Computed values

Gd-Rh-Zn compound GdRhZn [Pnma] by r²SCAN+rVV10 => G-modulus 33 GPa, Young's modulus 89 GPa
cesium uranium bromide (CsUBr6) [R-3] by HSE06 => calculated minimum direct band gap 2.94 eV, calculated band gap with SOC 2.69 eV